[DFT (PBEsol)] UNCl (P4/nmm), +1% uniaxial strain along [001]: maximum spin magnetic moment on a single atom = 1.547 μ_B, ΔE vs. the undeformed cell = 0.112 meV per atom, σ (uniaxial, tension positive) = 0.353 GPa